Computed values

When the reaction [C4H10O3Si]H* + HfCp(NMe2)3 → [C4H10O3Si]Hf(C5H5)(NMe2)2* + HNMe2 (HfCp(NMe2)3 = (cyclopentadienyl)tris(dimethylamido)hafnium) at a full inhibitor layer of butyltrihydroxysilane (bound by Si(nBu)(OH)3 + NH2* → SiC4H11O3* + NH3; 3.4 per nm²), less one molecule per cell, on amorphous Si3N4 with 4.3×10¹⁴ cm⁻² NH2 and 4.3×10¹⁴ cm⁻² NH (lateral cell area: 1.16 nm²) is calculated with optB88-vdW//r2SCAN+rVV10 (remark: not checked against measurements; its edge-sharing tetrahedra may be unusually reactive; one patch of a glass that a learned potential made; the reference layer relaxed to a lower form; the slab has a lower form), the transition-state energy (relative to the separated reactants) is -1.40 eV, the activation barrier (from the adsorbed state) is 0.16 eV, the reaction energy (from the separated reactants to the adsorbed products) is -2.08 eV and the reaction energy (from the separated reactants to the separated products) is -1.64 eV.
When the reaction O-H* + Mo(C6H6)2 → O-Mo(C6H6)(C6H6·H)* at a full inhibitor layer of bis(dimethylamino)dimethylsilane (bound by SiMe2(NMe2)2 + H* → SiC4H12N* + C2H7N; 2.1 per nm²) on amorphous SiO2 surface with an OH density of 4.1 nm⁻² (lateral cell area: 1.45 nm²) is calculated with HSE06-D3(BJ)//r2SCAN+rVV10 (remark: not checked against measurements; a structure isn't fully relaxed; one patch of a glass that a learned potential made; the slab has a lower form), the transition-state energy (relative to the separated reactants) is 1.89 eV, the shift of the transition-state energy by the inhibitor (inhibited less uninhibited surface, each at its best site) is 1.74 eV and the reaction energy (from the separated reactants to the adsorbed products) is 1.16 eV.
When the reaction Ta(NMe2)5 → Ta(NMe2)4* + NMe2* (Ta(NMe2)5 = pentakis(dimethylamido)tantalum) at a full inhibitor layer of butanethiol (bound by BuSH → C4H9S* + ½ H2; 5.7 per nm²) on bare Ru(0001) (1.57 nm² cell) is calculated with rev-vdW-DF2//r2SCAN+rVV10 (remark: not checked against measurements; a surface atom is drawn up, over an unknown barrier; the top may be a constrained point on the way into the layer), the transition-state energy (relative to the separated reactants) is 6.43 eV and the shift of the transition-state energy by the inhibitor (inhibited less uninhibited surface, each at its best site) is 8.03 eV.
When the reaction HfCp(OMe)3 → Hf(C5H5)(OMe)2* + OMe* (HfCp(OMe)3 = (cyclopentadienyl)trimethoxohafnium) at a full inhibitor layer of acetic acid (bound by AcOH → C2H3O2* + ½ H2; 7.4 per nm²) on clean W(110) surface (lateral cell area: 1.48 nm²) is calculated with optB88-vdW//r2SCAN+rVV10 (remark: not checked against measurements; from a constrained structure, not a true saddle), the transition-state energy (relative to the separated reactants) is 6.36 eV, the activation barrier (from the adsorbed state) is 7.06 eV and the shift of the transition-state energy by the inhibitor (inhibited less uninhibited surface, each at its best site) is 9.18 eV.